{"formula": "MoI3 adsorbed on Mo(111)", "xc": "rev-vdW-DF2", "minimum Mo(ads)-Mo(surf) bond distance [Å]": 2.43, "closest I(ads)–Mo(surf) contact [Å]": 2.86, "Mo-I bond length of the adsorbed species [Å]": 2.97}